DFT results

AgGaSiSe₄ in I4̄, no. 82 by r2SCAN+rVV10 shifted to the HSE06 gap → refractive index in the long-wavelength limit 2.62, ε∞ 6.86, optical constant n at 589 nm 2.82, optical anisotropy Δn in the long-wavelength limit 0.039, birefringence (λ = 589 nm) 0.033, νd 9.5
ordered Cs₁.₅K₀.₅TlBr₃ in C2/m, no. 12 by r2SCAN+rVV10 shifted to the HSE06 gap → refractive index in the long-wavelength limit 1.79, ε∞ 3.20, optical constant n at 589 nm 1.84, optical anisotropy Δn in the long-wavelength limit 0.014, birefringence (λ = 589 nm) 0.016, νd 24
Mg₂GeSe₄ in I4̄2m, no. 121 by r2SCAN+rVV10 shifted to the HSE06 gap → refractive index in the long-wavelength limit 2.32, ε∞ 5.37, optical constant n at 589 nm 2.44, optical anisotropy Δn in the long-wavelength limit 0.088, birefringence (λ = 589 nm) 0.093, νd 14
NaCeTiO4 in P4/nmm by r2SCAN+U shifted to the HSE06 gap → refractive index in the long-wavelength limit 2.00, ε∞ 4.01, optical constant n at 589 nm 2.13, optical anisotropy Δn in the long-wavelength limit 0.056, birefringence (λ = 589 nm) 0.256, direct absorption onset at α = 1 μm⁻¹ 2.14 eV
Ca11GaP9 in Iba2 by r2SCAN shifted to the HSE06 gap → refractive index in the long-wavelength limit 2.91, ε∞ 8.49, optical constant n at 589 nm 3.42, optical anisotropy Δn in the long-wavelength limit 0.060, birefringence (λ = 589 nm) 0.071, direct absorption onset at α = 1 μm⁻¹ 2.36 eV
Ag₂Nb₄O₇(SeO₃)₄ in P1̄, no. 2 by r2SCAN shifted to the HSE06 gap → refractive index in the long-wavelength limit 2.06, ε∞ 4.22, optical constant n at 589 nm 2.12, optical anisotropy Δn in the long-wavelength limit 0.064, birefringence (λ = 589 nm) 0.069, νd 22
CaI2 in P-3m1 by r2SCAN+rVV10 shifted to the HSE06 gap → refractive index in the long-wavelength limit 1.94, ε∞ 3.77, optical constant n at 589 nm 2.00, optical anisotropy Δn in the long-wavelength limit 0.019, birefringence (λ = 589 nm) 0.022, νd 24 [experiment: refractive index 1.8 (at 410 nm)]
PaUTi₂O₈ in P1, no. 1 by r2SCAN+U shifted to the HSE06 gap → refractive index in the long-wavelength limit 2.42, ε∞ 5.86, optical constant n at 589 nm 2.53, optical anisotropy Δn in the long-wavelength limit 0.120, birefringence (λ = 589 nm) 0.665, direct absorption onset at α = 1 μm⁻¹ 1.62 eV
C13H23BrO in P21 by r2SCAN+rVV10 shifted to the HSE06 gap → refractive index in the long-wavelength limit 1.64, ε∞ 2.68, optical constant n at 589 nm 1.65, optical anisotropy Δn in the long-wavelength limit 0.060, birefringence (λ = 589 nm) 0.065, νd 59
AgMo3O6(PO4)2 in P21/m by r2SCAN+U shifted to the HSE06 gap → refractive index in the long-wavelength limit 2.14, ε∞ 4.58, optical constant n at 589 nm 2.34, optical anisotropy Δn in the long-wavelength limit 0.183, birefringence (λ = 589 nm) 0.389, direct absorption onset at α = 1 μm⁻¹ 2.35 eV
Mg14ZnNiO16 in P4/mmm by r2SCAN+U shifted to the HSE06 gap → refractive index in the long-wavelength limit 1.72, ε∞ 2.94, optical constant n at 589 nm 1.73, optical anisotropy Δn in the long-wavelength limit 0.012, birefringence (λ = 589 nm) 0.013, νd 63
Ac₆OsO₁₂ in R3̄, no. 148 by r2SCAN shifted to the HSE06 gap → refractive index in the long-wavelength limit 2.12, ε∞ 4.50, optical constant n at 589 nm 2.15, optical anisotropy Δn in the long-wavelength limit 0.142, birefringence (λ = 589 nm) 0.155, direct absorption onset at α = 1 μm⁻¹ 1.54 eV
Ba₈RhP₃Cl₄ in R3̄m, no. 166 by r2SCAN+rVV10 shifted to the HSE06 gap → refractive index in the long-wavelength limit 2.53, ε∞ 6.38, optical constant n at 589 nm 3.54, optical anisotropy Δn in the long-wavelength limit 0.082, birefringence (λ = 589 nm) 0.295, direct absorption onset at α = 1 μm⁻¹ 2.02 eV
AuAsS4 in P-1 by r2SCAN+rVV10 shifted to the HSE06 gap → refractive index in the long-wavelength limit 2.51, ε∞ 6.32, optical constant n at 589 nm 2.81, optical anisotropy Δn in the long-wavelength limit 0.618, birefringence (λ = 589 nm) 0.815, direct absorption onset at α = 1 μm⁻¹ 2.36 eV
W₂OF₈ in P2/c, no. 13 by r2SCAN+U+rVV10 shifted to the HSE06 gap → refractive index in the long-wavelength limit 1.88, ε∞ 3.54, optical constant n at 589 nm 2.22, optical anisotropy Δn in the long-wavelength limit 0.481, birefringence (λ = 589 nm) 1.103, direct absorption onset at α = 1 μm⁻¹ 2.08 eV
B₃N₃H₃F₃ in R3̄c, no. 167 by r2SCAN+rVV10 shifted to the HSE06 gap → refractive index in the long-wavelength limit 1.52, ε∞ 2.31, optical constant n at 589 nm 1.53, optical anisotropy Δn in the long-wavelength limit 0.114, birefringence (λ = 589 nm) 0.118, νd 64
TlBaSCl in R3m, no. 160 by r2SCAN+rVV10 shifted to the HSE06 gap → refractive index in the long-wavelength limit 2.13, ε∞ 4.55, optical constant n at 589 nm 2.24, optical anisotropy Δn in the long-wavelength limit 0.032, birefringence (λ = 589 nm) 0.041, νd 14
La2ScAlO6 in P21/c by r2SCAN shifted to the HSE06 gap → refractive index in the long-wavelength limit 2.05, ε∞ 4.20, optical constant n at 589 nm 2.09, optical anisotropy Δn in the long-wavelength limit 0.032, birefringence (λ = 589 nm) 0.034, νd 42
CsAtF in I4/mmm, no. 139 by r2SCAN+rVV10 shifted to the HSE06 gap → refractive index in the long-wavelength limit 1.93, ε∞ 3.74, optical constant n at 589 nm 2.03, optical anisotropy Δn in the long-wavelength limit 0.534, birefringence (λ = 589 nm) 0.657, direct absorption onset at α = 1 μm⁻¹ 2.60 eV
CsZrBS₄ in P2₁/m, no. 11 by r2SCAN shifted to the HSE06 gap → refractive index in the long-wavelength limit 2.40, ε∞ 5.75, optical constant n at 589 nm 2.62, optical anisotropy Δn in the long-wavelength limit 0.172, birefringence (λ = 589 nm) 0.283, direct absorption onset at α = 1 μm⁻¹ 2.28 eV
CaZnCl₄ in I4₁/a, no. 88 by r2SCAN shifted to the HSE06 gap → refractive index in the long-wavelength limit 1.78, ε∞ 3.19, optical constant n at 589 nm 1.81, optical anisotropy Δn in the long-wavelength limit 0.025, birefringence (λ = 589 nm) 0.027, νd 42
CsLiTlSb in R3m, no. 160 by r2SCAN+rVV10 shifted to the HSE06 gap → refractive index in the long-wavelength limit 3.18, ε∞ 10.1, optical constant n at 589 nm 3.71, optical anisotropy Δn in the long-wavelength limit 0.242, birefringence (λ = 589 nm) 1.086, direct absorption onset at α = 1 μm⁻¹ 1.20 eV
TlGaI₄ in P2₁/c, no. 14 by r2SCAN+rVV10 shifted to the HSE06 gap → refractive index in the long-wavelength limit 2.16, ε∞ 4.67, optical constant n at 589 nm 2.26, optical anisotropy Δn in the long-wavelength limit 0.018, birefringence (λ = 589 nm) 0.022, νd 15
C6H3O2NCl2 in P-1 by r2SCAN+rVV10 shifted to the HSE06 gap → refractive index in the long-wavelength limit 1.84, ε∞ 3.40, optical constant n at 589 nm 1.91, optical anisotropy Δn in the long-wavelength limit 0.495, birefringence (λ = 589 nm) 0.559, νd 16